## diffusion of the pair of substitutional Cu and a vacancy on Al sites along the Σ5 (210)[001] symmetric tilt grain boundary in L12 Al3Sc
RPBE results
remark: not checked against measurements
segregation energy relative to the same defect in bulk Al3Sc (negative = favourable): -1.29 eV